First-principles data

β-Si3N4, Ge-on-N substitution (Ge_N), N site type: 3 × Si at mean 1.73 Å, spin polarization 1 μB at q = 0 and 0 μB at q = -1, metastable minimum used for q = -1 | r²SCAN (remark: one charge is never the lowest (negative U); such barriers missed their lab check, and real ones can be far lower) | classical capture barrier from the configuration-coordinate curves (electron capture at charge 0) 0.18 eV | Marcus capture barrier (electron capture at charge 0) 0.18 eV
substitutional Gd on the Ga site at the 180° domain wall lying in the (10-10) plane of wurtzite GaN, inversion domain boundary of zigzag IDB* type, charge state 0, wall area per defect 99 Å² | r2SCAN+rVV10 | shortest bond of Gd (at its best place at the wall) 2.19 Å | Bader charge of Gd (at its best place at the wall) 1.90 e | shortest bond of Gd (in its preferred domain) 2.20 Å | Bader charge of Gd (in its preferred domain) 1.89 e
adsorbed Au atom on an isolated WS2 monolayer (2H polytype) with both in-plane lattice constants expanded by 4% | HSE (remark: not checked against measurements) | formation energy when neutral (from fcc Au) 2.51 eV
TiAl3 (I4/mmm), B migration by the interstitial mechanism, in the fastest direction, within the (001) plane | r2SCAN + harmonic transition-state theory (remark: not checked against measurements) | log10 of the diffusivity in m²/s (100 °C) -25.6 | log10 of the diffusivity in m²/s (400 °C) -17.0 | log10 of the diffusivity in m²/s (800 °C) -13.0 | activation energy of diffusion (Arrhenius slope at 400 °C) 1.43 eV | log10 of the diffusion prefactor D0 in m²/s (400 °C) -6.3
gas-phase electron-impact dissociative ionization SeOF2 + e⁻ → F⁺ + SeOF + 2e⁻ | r2SCAN-D4//ωB97X-D3(BJ) (remark: not checked against measurements) | thermochemical threshold energy at 0 K 21.24 eV
process TeO2Br2(g) + e⁻ → TeO2Br⁺(g, rearranged) + Br(g) + 2e⁻ | B2GP-PLYP-D3(BJ)//ωB97X-D3(BJ) (remark: not checked against measurements) | thermochemical threshold energy at 0 K 11.24 eV
C-type Y2O3, interstitial Au (Au_i) | r2SCAN with HSE06 band edges (remark: a lower state may be missing; spin-orbit coupling matters here, and is left out; less sure for a partly filled d or f shell; the carriers may be the host's own; an unsure finite-size correction; a charge may not be stable; the host's gap may be too narrow) | transition level above valence band (+4/+3) 0.30 eV | transition level below conduction band (+4/+3) 5.35 eV
CoSi2 (#225), off-center O on the Si site | GGA-PBEsol (remark: not checked against measurements) | formation energy relative to that of O's most stable site (extreme Co-rich limit, where a native defect costs no energy) 1.65 eV | formation energy relative to that of O's most stable site (extreme Si-rich limit, where a native defect costs no energy) 2.83 eV | formation energy relative to that of O's most stable site (chemical potentials midway between their two extremes) 2.19 eV
t-Hf0.5Zr0.5O2 (space group P42/nmc) with 6.25% Sn on cation sites and 3.12% uncompensated V_O per O site, stress-free, Hf15Zr15Sn2O62 SQS supercell, one configuration | r²SCAN (remark: the same calculation in r2SCAN+rVV10 missed its lab check) | energy relative to the polar Pca21 phase 31.0 meV per formula unit
w-Al0.75Sc0.25N:Y with Y at 8.33% of cation sites, (0001) film, -3% biaxial strain, one Al32Sc12Y4N48 SQS, single-domain | GGA-PBEsol (remark: not checked against measurements) | piezoelectric constant e33 1.69 C/m² | piezoelectric constant e31 -0.80 C/m² | piezoelectric constant e15 -0.54 C/m² | piezoelectric constant e31,f of a clamped film -1.65 C/m²
gas-phase silylation MoH2Cp2 + SiH4 → MoH2(SiH3)Cp + CpH | ωB97X-D3(BJ) | activation entropy at 298 K and 1 bar (from separated reactants, singlet path) -136.0 J/(mol K) | zero-point contribution to the activation enthalpy (from separated reactants, singlet path) 1.5 kJ/mol
dissociation of gaseous Zr(SH)3 into Zr(SH)2 and SH | PBE0-D3(BJ)//ωB97X-D3(BJ) (remark: not checked against measurements; a ground state's spin is unsure) | bond dissociation energy at 0 K 3.94 eV
splitting of a free Si2HCl5 molecule into neutral Si(SiCl3)Cl2 and H fragments, parent molecule: pentachlorodisilane | B2GP-PLYP-D3(BJ)//ωB97X-D3(BJ) (remark: not checked against measurements) | bond dissociation energy at 0 K 3.64 eV
hydroxylated m-ZrO2(-111) at a bridging OH coverage of 4.5 nm⁻², Cl atom (bonded to Mo) of intact adsorbed MoO2Cl2, adsorbed at an areal density of 0.75/nm² | PBEsol ΔSCF on r2SCAN+rVV10 geometries (remark: its lab check passed, but had no case like this; a bond of the surface opens) | core-level Cl 2p3/2 binding energy (from the vacuum level of the adsorbate-free surface, calibrated to one measured line) 203.78 eV
normal Al-O bond near the interface of a-Al2O3 on a-In3GaZn2O8, 0.0 Å into the amorphous Al2O3 from interface 1, total charge 0, reaction: among the atoms of Al-O + HF, a step that breaks Zn-O, Zn-O, O-H, O-Al and Al-O and forms Ga-O, Zn-O, Zn-O, Zn-O, O-H and Al-O | HISS (remark: one path at one site in one model; a more direct path may be much lower; may include a change elsewhere in the stack; not checked against measurements) | energy of the transition state relative to the neutral site alone and HF in the gas 0.75 eV
cyclo[C(O)CH2CHCHCHCH2CH2CH]* + * → cyclo[C(O)CH2CHCHCHCHCH2CH]* + H* over Cu(111) | optB88-vdW//rev-vdW-DF2 (remark: not checked against measurements) | reaction energy (each species adsorbed separately) 0.30 eV
wurtzite Al0.67Sc0.33N with Y on 8.33% of the cation sites, (0001) film at +1% biaxial strain, one quasi-random Al28Sc16Y4N48 cell | GGA-PBEsol (remark: not checked against measurements) | static permittivity perpendicular to c (at fixed strain) 10.77 | static permittivity along c (at fixed strain) 16.20
alpha-Al2O3, interstitial P (P_i) | DD-RSH-CAM (remark: a lower state may be missing; not converged with the cell's size; an unsure finite-size correction; the host's gap may be too wide; this method missed its lab check) | transition level above valence band (+5/+4) 2.98 eV | transition level below conduction band (+5/+4) 7.00 eV
Mg-Hf co-doped h-BN-like GaN (8.33% Mg, 8.33% Hf of cation sites), constrained to be planar, stress-free, Ga40Mg4Hf4N48 SQS supercell, one configuration | GGA-PBEsol (remark: not checked against measurements) | lattice constant a 3.367 Å | lattice constant c 4.657 Å
otherwise adsorbate-free GaN(10-10) surface, reaction H* + H* → H2(g) (recombinative desorption) at two top atoms that surface each other across a trough (Ga-H and N-H), surface supercell of 1.32 nm² | ωB97M-V//r2SCAN+rVV10 (remark: r2SCAN+rVV10 missed its lab check on barriers) | activation barrier 1.61 eV | reverse barrier (from the adsorbed products) 0.27 eV | overall barrier (largest rise from any state to a later one, desorption included) 1.61 eV
(110) MgF2, reaction Mg* + 2 F* + 2 Sn(acac)2(g) → Mg vacancy + Mg(acac)2(g) + 2 SnF(acac)(g) at a top Mg atom (originally bonded to 5 F), cell area 1.58 nm² | RPBE//r2SCAN+rVV10 (remark: r2SCAN+rVV10 missed its lab check on which materials etch) | overall reaction energy per atom removed 2.03 eV
the aqueous cleavage of the Ga-N bond of Ga(OH)2(H2O)-NHGa(OH)2(H2O) (a cluster model of GaN) by HO2⁻ (keeping its O-O bond), 3 further explicit waters, etchant at 1 mol/L, a path on which the metal first binds the new group | LC-ωPBE-D3(BJ)/SMD//B3LYP-D4 (remark: this method missed its lab check; includes the metal's uptake of water; the metal may hold too few waters; forms with a further bridge, which can be much lower, were left out) | Gibbs energy of the reactant complex relative to the separated reactants (25 °C) -52.7 kJ/mol | Gibbs energy of the first transition state relative to the separated reactants (Ga-O forms and H transfer, 25 °C) -7.4 kJ/mol | Gibbs energy of the intermediate relative to the separated reactants (with the bond whole and a new group other than water on the metal, 25 °C) -43.2 kJ/mol | Gibbs energy of the second transition state relative to the separated reactants (Ga-N breaks, 25 °C) 27.7 kJ/mol | Gibbs energy of the product complex relative to the separated reactants (25 °C) -53.2 kJ/mol
clean Si0.5Ge0.5(100)-p(2×2) with buckled dimers, surface Si atom (bonded to Si and 2 Ge; 0.9 Å below the surface's top heavy atom; one of 2 alike) | r2SCAN ΔSCF on r2SCAN+rVV10 geometries (remark: one random arrangement of the alloy; less sure, as electrons probably drifted into a level that the hole pulls down) | core-level Si 2p3/2 binding energy (from the vacuum level, calibrated to one measured line) 104.31 eV | core-level Si 2p3/2 binding-energy shift (relative to the substrate's own line) 0.10 eV | final-state (screening) part of the Si 2p3/2 shift (relative to the substrate's own line) -0.33 eV
amorphous InGaZnO4 with 6.9 OH per nm², band of the O-H stretch of hydrogen-bonded OH bonded to In and Zn (one mode per cell), 1.2 nm² cell | GGA-PBEsol (remark: one small patch, and a learned potential made the glass) | mean length of the stretching bonds 0.986 Å